Computed values

According to HSE06+D3, Na₉H₄F₅ (space group C2/m) has a calculated least direct gap of 5.94 eV, a density of 2.34 g/cm³ and an energy above competing phases of 5 meV/atom.

At the r2SCAN+D3 level, BaGaSiH (space group P-3m1) shows a net magnetic moment of 0.00 μB/atom.

According to phonons alone in r2SCAN, at 300 K, LiIn₂ (space group P-3m1) has a mean free path of electrons at 300 K in r2SCAN of 8.6 nm.

At the HSE06+D3 level, WZ InAs shows an electronic permittivity of 10.72, a lowest optical vibration at Γ of 40 cm⁻¹ and a highest vibration at Γ, with the longitudinal shift of 249 cm⁻¹. Experiment gives InAs (cubic, F-43m) an electronic permittivity of 12.25.

According to r²SCAN, BaAlH4Br (space group R3m) has a density of 2.96 g/cm³, an energy above competing phases of 89 meV/atom and a cohesive energy of 3.03 eV/atom.

According to r²SCAN, Y₂InAl₃ (space group P6₃/mmc) has a net magnetic moment of 0.00 μB/atom.

According to r2SCAN+rVV10, Si₇AsH₇ (space group Pm) has a density of 1.84 g/cm³, an energy above competing phases of 50 meV/atom and a cohesive energy of 3.51 eV/atom.

At the r2SCAN+rVV10 level, Sc₂SnI₂ (space group R-3m) shows a formation energy of -1.11 eV/atom.

According to r²SCAN, CsBrF (space group P4/mmm) has a net magnetic moment of 0.00 μB/atom.

According to HSE, MgSc₂F₈ (space group Amm2) has a calculated least direct gap of 7.08 eV.

According to r2SCAN+rVV10, CsNaS (space group P4/nmm) has a change of the mean refractive index with pressure of 14.28 10⁻³ per GPa, a largest stress-optic coefficient of 13.48 per TPa, a largest acousto-optic figure of merit for longitudinal sound of 9.40 10⁻¹⁵ s³/kg and a largest Brillouin figure n⁷p²/ρv of 226.8 10⁻⁹ m² s/kg.

At the r2SCAN+rVV10 level, Ag₂HgSnTe₄ (space group I-4) shows a calculated band gap of 0.07 eV.

At the r²SCAN level, Ca2InN (space group Cmcm) shows a spin polarisation of the current, negative for the minority spin of 0.0 %, a lowest plasma frequency of any direction of 0.54 eV, a highest plasma frequency of any direction of 3.95 eV, a resistivity times mean free path of 33.5 10⁻¹⁶ Ω m², a resistivity times mean free path, along the best axis of 17.2 10⁻¹⁶ Ω m² and a resistivity times mean free path, along the worst axis of 486.4 10⁻¹⁶ Ω m².

According to r²SCAN, BaNi2Si (space group P63/mmc) has a formation energy of -0.44 eV/atom.

According to r²SCAN, BaTe₄O₁₂ (space group Im-3) has a volume of 14.1 Å³/atom.

According to r2SCAN, of the electrons alone, at long wavelengths, CaSnTe₂ (space group P4/mmm) has a birefringence of 0.373 and a refractive index of 4.740.

At the r²SCAN level, Hf₂N₂S (space group Immm) shows a density of 8.36 g/cm³, an energy above competing phases of 44 meV/atom and a cohesive energy of 7.00 eV/atom.

According to r²SCAN, LuTiO₃Br (space group C2/m) has a volume of 15.3 Å³/atom.

According to derived from perturbation theory for the dielectric response (r2SCAN), AuGaO₃ (space group Pmma) has a birefringence within the layers of 0.729.

At the r²SCAN level, Na₅As₂H (space group P4mm) shows a calculated band gap of 0.89 eV.

According to r2SCAN+D4, Li₂IBr (space group R-3m) has a formation energy of -1.54 eV/atom.

At the GGA-PBEsol level, Hf₂TcH (space group I-4m2) shows a net magnetic moment of 0.00 μB/atom.

According to r²SCAN, KRuAs (space group P4/nmm) has a calculated band gap of 0.00 eV.

According to r2SCAN+rVV10, Ga2SnSiS6 (space group P1) has a static dielectric constant of 11.1.